- ReBr2Cl2 (C2/m): r2SCAN+rVV10 sizes of spin moments (with spin-orbit coupling, Re) 1.01 μB
- Hf3Co2Ru (P4/mmm): r2SCAN sizes of spin moments (with spin-orbit coupling, Hf) 0.12 μB, sizes of spin moments (with spin-orbit coupling, Co) 1.46 μB, net spin moment (with spin-orbit coupling) 1.98 μB per formula unit
- TiV5W2 (I4/mmm): r2SCAN sizes of spin moments (with spin-orbit coupling, Ti) 0.60 μB, net spin moment (with spin-orbit coupling) 2.74 μB per formula unit
- FrCe2CuSe4 (Cmcm): r2SCAN+rVV10 sizes of spin moments (with spin-orbit coupling, Ce) 1.01 μB
- VGaSn (Pnma): r2SCAN sizes of spin moments (with spin-orbit coupling, V) 1.64 μB
- VPd5Au2 (Pbam): r2SCAN sizes of spin moments (with spin-orbit coupling, V) 1.88 μB, net spin moment (with spin-orbit coupling) 2.04 μB per formula unit
- Eu2SI2 (R-3m): r2SCAN+rVV10 sizes of spin moments (with spin-orbit coupling, Eu) 6.81 μB, net spin moment (with spin-orbit coupling) 13.96 μB per formula unit
- NaTlNiF6 (P-31c): r2SCAN+U sizes of spin moments (with spin-orbit coupling, Ni) 1.75 μB, net spin moment (with spin-orbit coupling) 2.00 μB per formula unit
- Sc5Co2Sn (I4/mcm): r2SCAN sizes of spin moments (with spin-orbit coupling, Co) 1.00 μB
- Rb4Ce3BiS8 (R-3m): r2SCAN+rVV10 sizes of spin moments (with spin-orbit coupling, Ce) 0.98 μB, net spin moment (with spin-orbit coupling) 0.99 μB per formula unit
- TlPtH2Cl8 (C2/m): r2SCAN+rVV10 sizes of spin moments (with spin-orbit coupling, Tl) 0.24 μB
- HfMoCo4 (F-43m): r2SCAN sizes of spin moments (with spin-orbit coupling, Mo) 1.05 μB, sizes of spin moments (with spin-orbit coupling, Co) 1.76 μB, net spin moment (with spin-orbit coupling) 7.46 μB per formula unit
- HfVF6 (C2/m): r2SCAN+U sizes of spin moments (with spin-orbit coupling, V) 2.28 μB
- HfZr2Ga2 (P4/mbm): r2SCAN sizes of spin moments (with spin-orbit coupling, Hf) 0.26 μB, net spin moment (with spin-orbit coupling) 1.05 μB per formula unit
- CoRh6Ir (P4/mmm): r2SCAN sizes of spin moments (with spin-orbit coupling, Co) 2.17 μB
- C6H18Cl4P2Re (P21/c): r2SCAN+rVV10 sizes of spin moments (with spin-orbit coupling, Re) 1.66 μB, net spin moment (with spin-orbit coupling) 2.94 μB per formula unit